Within BLYP, YCuSe2 (space group P2/m) is found to have a ΔE$_{f}$ of -1.29 eV per atom. Within DFT-PBEsol, Sn$_{2}$MoSc$_{3}$N$_{2}$ (space group P3m1) is found to have a ΔE$_{f}$ of -1.13 eV per atom.